Simulation summary

r2SCAN+rVV10 predicts that CuAu-ordered In0.5Ga0.5Sb [P-4m2] has a cell volume per atom of 31.6 A^3/atom.
derived from HSE06, and from the study of a defect (r2SCAN, against HSE06's band edges) predicts that B at the Si position (B_Si) in monoclinic Ba1 N8 Si5 Sn1 [Cm] has an energy separation between the dopant's acceptor level and the closer band edge of 1.48 eV.
r²SCAN predicts that the (110) surface of Ni3CuAl4 [Im-3m] (no spin) has a surface formation energy of 1.62 J/m².
r²SCAN predicts that delafossite CuInO2 has a shear modulus μ of 40 GPa and an E-modulus of 109 GPa.
r²SCAN gives trigonal V6C5 a shear modulus μ of 186 GPa and an E-modulus of 447 GPa.
PBE0 predicts that trigonal Ni6 O9 V2 [P-31m] (remark: the magnetic order is undecided) has a net spin moment of 0.24 μB/atom.
r²SCAN predicts that triclinic F20 H7 Li1 N4 Sc8 [P1] has a cell volume per atom of 11.9 A^3/atom.
r2SCAN+rVV10 gives tetragonal In1 Se7 Ta24 [P4mm] a net spin moment of 0.00 μB/atom.
r²SCAN predicts that ZrRu3Al2 [Cmmm] has a cell volume per atom of 14.6 A^3/atom.
r²SCAN gives an orthorhombic Ge1 Ni4 Y1(010) slab [Cmmm] (remark: on the Ni side of (010), next to Ni) an energy barrier for NH3 dissociation from the molecularly adsorbed state (r²SCAN) of 0.83 eV, a r2SCAN transition-state energy for NH3 dissociation of -0.08 eV and an adsorption energy ΔE_ads of NH3 dissociated into neighboring fragments, calculated with r2SCAN of -1.13 eV.
r2SCAN+rVV10 predicts that tetragonal As4 Ga2 Mg1 Sn1 [I-42m] has a bulk modulus B of 64 GPa.
r2SCANh gives hexagonal B8 Ca23 O24 Pt1 Sb8 [P-6m2] an E_f of -2.51 eV atom⁻¹.
r2SCAN+rVV10 gives hexagonal Sb1 Se3 Ta3 [P6_3/m] a ρ of 9.43 g cm⁻³, an energy relative to the most stable decomposition products of 96 meV per atom, an atomization energy per atom of 5.73 eV atom⁻¹ and a DOS at the Fermi level of 0.41 per eV per atom.
r²SCAN gives a tetragonal Ba4 O1 Zn1(111) slab [P4/nmm] a surface formation energy of 0.31 J/m².
HSE predicts that W14O41(O2) [P-1] has a calculated energy gap of 1.41 eV.
r²SCAN gives the (210) surface of Zr2TaSi [P42/n] a surface formation energy of 2.05 J/m².